With HSE06, we obtain for a regular O atom (as a self-trapping site) near the interface of amorphous HfO2 on amorphous In3GaZn2O8 (2-coordinated site (all Hf) in amorphous HfO2, 6.2 Å away from interface 2) (remark: one site in one model; shallow levels aren't counted) an energetically favored charge state with the Fermi level at the top of the valence band of amorphous In3GaZn2O8 of 2 e and a thermodynamically stable charge state for EF at the a-In3GaZn2O8 CBM of 0.00 e.